First-principles data

tetragonal Eu₂CuN₂ in No. 139; r²SCAN; closest Cu–N contact distance 1.85 Å; closest Eu–N contact distance 2.39 Å
tetragonal Mg₂Ag₆Zn in No. 136; r²SCAN; closest Ag–Zn contact distance 2.73 Å; closest Mg–Ag contact distance 2.84 Å
MgHf2Co2Ir2Al in P-4m2; r²SCAN; closest Hf–Co contact distance 2.67 Å; closest Hf–Ir contact distance 2.67 Å; closest Ir–Al contact distance 2.67 Å; closest Mg–Co contact distance 2.72 Å
trigonal BaAgRhCl₆ in No. 149; r²SCAN+rVV10; closest Rh–Cl contact distance 2.35 Å; closest Ag–Cl contact distance 2.72 Å; closest Ba–Cl contact distance 3.06 Å
monoclinic Sr₂HgBr₆ in No. 14; r²SCAN+rVV10; closest Hg–Br contact distance 2.68 Å; closest Sr–Br contact distance 3.08 Å
rhombohedral MnTi₂S₄ in No. 160; r²SCAN; closest Mn–S contact distance 2.34 Å; closest Ti–S contact distance 2.41 Å
tetragonal YMnCuGe₂ in No. 119; r²SCAN; closest Cu–Ge contact distance 2.47 Å; closest Mn–Ge contact distance 2.47 Å; closest Y–Ge contact distance 3.12 Å
CoNi3Pd4 in C2/m; r²SCAN; closest Ni–Pd contact distance 2.59 Å; closest Co–Pd contact distance 2.60 Å
tetragonal LaPtAgSn₂ in No. 129; r²SCAN; closest Pt–Sn contact distance 2.62 Å; closest Ag–Sn contact distance 2.79 Å; closest La–Sn contact distance 3.49 Å
monoclinic KAgPuTeSe₂ in No. 11; r²SCAN+rVV10; closest Ag–Se contact distance 2.68 Å; closest Ag–Te contact distance 2.81 Å; closest Pu–Se contact distance 2.84 Å; closest K–Se contact distance 3.31 Å
monoclinic ScZr₄Ru in No. 12; r²SCAN; closest Zr–Ru contact distance 2.62 Å; closest Sc–Ru contact distance 3.03 Å
TlMn2OsO8 in Cmmm; r²SCAN+U; closest Os–O contact distance 1.89 Å; closest Mn–O contact distance 1.90 Å; closest Tl–O contact distance 2.09 Å
monoclinic AgPtF₆ in No. 15; r²SCAN; closest Pt–F contact distance 1.93 Å; closest Ag–F contact distance 2.16 Å
cubic Fe₃Ni₂₀B₆ in No. 225; r²SCAN; closest Ni–B contact distance 2.06 Å; closest Fe–Ni contact distance 2.37 Å
monoclinic CoAu₂F₈ in No. 12; r²SCAN+U+rVV10; closest Co–F contact distance 1.76 Å; closest Au–F contact distance 1.97 Å
YPt3 in P63/mmc; r²SCAN; shortest Pt–Pt bond length 2.74 Å; closest Y–Pt contact distance 2.90 Å
triclinic C₁₁H₈N₂OPbS in No. 2; r²SCAN+rVV10; closest H–C contact distance 1.08 Å; closest N–C contact distance 1.18 Å; closest C–O contact distance 1.32 Å; shortest C–C bond length 1.37 Å; closest C–S contact distance 1.62 Å; closest Pb–O contact distance 2.30 Å
triclinic ordered VBr₂.₅Cl₀.₅ in No. 1; r²SCAN+U+rVV10; closest V–Cl contact distance 2.36 Å; closest V–Br contact distance 2.50 Å
triclinic C₁₃H₁₃ClN₄O₆ in No. 2; r²SCAN+rVV10; closest O–Cl contact distance 1.44 Å
orthorhombic Ca₂AgGe₂Si in No. 69; r²SCAN; closest Ge–Si contact distance 2.38 Å; closest Ag–Si contact distance 2.43 Å; closest Ca–Si contact distance 3.21 Å; closest Ca–Ag contact distance 3.24 Å
La4AuC in C2/c; r²SCAN; closest La–C contact distance 2.53 Å; closest La–Au contact distance 3.05 Å
monoclinic CsCaHgCl₅ in No. 15; r²SCAN+rVV10; closest Hg–Cl contact distance 2.51 Å; closest Ca–Cl contact distance 2.63 Å; closest Cs–Cl contact distance 3.37 Å
LiTiF5 in Immm; r²SCAN; closest Ti–F contact distance 1.84 Å; closest Li–F contact distance 1.85 Å
monoclinic MnCu₂Zn₆ in No. 12; r²SCAN; shortest Zn–Zn bond length 2.53 Å; closest Cu–Zn contact distance 2.62 Å; closest Mn–Zn contact distance 2.65 Å
tetragonal Sr₂Pt₄SnSb₃ in No. 115; r²SCAN; closest Pt–Sb contact distance 2.64 Å; closest Pt–Sn contact distance 2.69 Å; closest Sr–Pt contact distance 3.47 Å
trigonal MnCo₃Al₂ in No. 164; r²SCAN; closest Co–Al contact distance 2.42 Å; closest Mn–Co contact distance 2.45 Å
monoclinic La₈PdGa₂ in No. 12; r²SCAN; closest La–Pd contact distance 3.04 Å; closest La–Ga contact distance 3.16 Å
Rb2PdPoO6 in P-3m1; r²SCAN; closest Pd–O contact distance 2.02 Å; closest Po–O contact distance 2.08 Å; closest Rb–O contact distance 3.01 Å
Mg3Rh in P63/mmc; r²SCAN; closest Mg–Rh contact distance 2.64 Å
tetragonal Mg₂Rh₄InSn in No. 123; r²SCAN; closest Mg–Rh contact distance 2.71 Å; closest Rh–Sn contact distance 2.71 Å; closest Rh–In contact distance 2.74 Å
tetragonal NaAgTe₂Se₄ in No. 121; r²SCAN+rVV10; closest Ag–Se contact distance 2.65 Å; closest Te–Se contact distance 2.71 Å; closest Na–Se contact distance 2.93 Å
hexagonal Ti₅Sn₃N in No. 193; r²SCAN; closest Ti–N contact distance 2.16 Å; shortest Ti–Ti bond length 2.71 Å; closest Ti–Sn contact distance 2.79 Å